Calculated properties

Formula & Symmetry & System & Method & Remark & Electron effective mass m* [m_0] & experiment \\
\hline
cubic KBH$_4$ & F$\bar{4}$3m, #216 & +1% uniaxial deformation along [110] & PBE & doubtful & 0.70 & - \\
monoclinic SbPO$_5$ & C2/c, #15 & sheared by +2.4% between the [010] and [100] axes & LDA & - & 0.66 & - \\
tetragonal In$_2$GaAl$_3$P$_6$ & P$\bar{4}$m2, #115 & (110) in-plane biaxial strain of -3%, no out-of-plane cell relaxation & PBEsol & doubtful & 0.33 & - \\
orthorhombic ordered AlAs$_{0.75}$Sb$_{0.25}$ & Pmm2, #25 & - & PBE & - & 0.16 & - \\
Tl3AsS3 & R3m & +6.75% shear strain between [0001] and [11-20] & WC & - & 0.30 & - \\
monoclinic PbMg$_5$S$_3$Se$_3$ & Cm, #8 & under 2 GPa pressure & r2SCAN & - & 0.92 & - \\
tetragonal ordered W$_{0.75}$Mo$_{0.25}$O$_3$ & I4mm, #107 & +1.6% strain along the [001] axis, no transverse cell relaxation & rev-vdW-DF2 & - & 0.25 & - \\
β-SbO$_2$ & - & - & PBEsol+D3(BJ) & - & 0.78 & - \\
trigonal Cs$_3$Bi$_2$Br$_9$ & P$\bar{3}$m1, #164 & +4.5% uniaxial deformation along [1$\bar{1}$00] & r2SCAN & - & 0.44 & - \\
Cs2PbCdCl6 & P4/mmm & +0.5% biaxial strain in the (001) plane & PBEsol & - & 0.37 & - \\
tetragonal Cs$_2$Sr$_2$Cl$_3$Br$_3$ & P$\bar{4}$m2, #115 & - & PBEsol+D3 & - & 0.37 & - \\
tetragonal Ba$_2$AlTaO$_6$ & P4/mmm, #123 & - & PBE & doubtful & 0.43 & - \\
AsSbSe2Te & R3m & - & LDA & doubtful: the gap is so narrow that the bands may be inverted & 0.21 & - \\
Ag5SbS4 & Cmc21 & -2% biaxial strain in the (010) plane & PBEsol & - & 0.47 & - \\
trigonal LaLuAl$_2$O$_6$ & P$\bar{3}$m1, #164 & under 12 GPa pressure & r2SCAN & - & 0.41 & - \\
tetragonal BaAl$_2$HfO$_6$ & P4/mmm, #123 & - & r2SCAN & - & 0.55 & - \\
trigonal YGa$_2$N$_3$ & P3m1, #156 & - & r2SCAN & - & 0.20 & - \\
trigonal In$_3$GaSe$_2$S$_2$ & P3m1, #156 & - & LDA & - & 0.11 & - \\
triclinic ordered InSe$_{0.25}$S$_{0.75}$ & P1, #1 & +1.5% (001) biaxial strain & r²SCAN+D4 & doubtful & 0.29 & - \\
Li2ZrSO6 & R3 & - & r2SCAN & - & 0.90 & - \\
rutile TiO$_2$ & P4$_2$/mnm, #136 & sheared by +3.6% between the [110] and [001] axes & GFN1-xTB (tight binding) & - & 1.15 & unstrained TiO2 (anatase, I41/amd): electron mass 1 m_e (single crystal) \\
ScInGa2O6 & R3 & - & LDA & - & 0.30 & - \\
tetragonal YNbO$_4$ & P$\bar{4}$m2, #115 & under 20 GPa pressure & PBEsol & doubtful & 0.55 & - \\
monoclinic W$_4$SSe$_6$Te & Cm, #8 & -2.25% (100) biaxial strain & optB88-vdW & doubtful & 0.46 & - \\
orthorhombic Cd$_3$SeTe$_2$ & Imm2, #44 & +2.25% (001) biaxial strain & PBEsol+D3(BJ) & - & 0.05 & - \\
trigonal AlSc$_2$Ga$_3$N$_6$ & P3m1, #156 & +2% uniaxial deformation along [0001] & PBEsol & - & 0.40 & - \\
β-TaNO & P2$_1$/c, #14 & - & PBE & - & 0.81 & - \\
spinel CdY$_2$Se$_4$ & Fd$\bar{3}$m, #227 & sheared by +0.75% between the [110] and [001] axes & PBEsol & - & 0.14 & - \\
orthorhombic K$_2$SbNbO$_6$ & Pmm2, #25 & - & PBEsol & - & 0.25 & - \\
rhombohedral ordered AlP$_{0.5}$As$_{0.5}$ & R3m, #160 & (0001) in-plane biaxial strain of -3%, no out-of-plane cell relaxation & PBE & - & 0.32 & - \\
chalcopyrite MgSiP$_2$ & - & +1.5% (001) biaxial strain & LDA & - & 0.36 & - \\
tetragonal MgLaLuO$_4$ & I4mm, #107 & under 4.5 GPa pressure & PBEsol & - & 0.53 & - \\